At the HSE06 on r2SCAN geometries level, an O atom (bonded to 2 In and 2 Ga at 2.00 to 2.30 Å) in non-crystalline In–Ga–Zn oxide with [In]:[Ga]:[Zn] = 1:2:1 (quenched structure 8, no defects) (remark: such values missed their lab check; a learned potential made the glass) shows a ¹⁷O quadrupolar coupling constant C_Q of 2.94 MHz.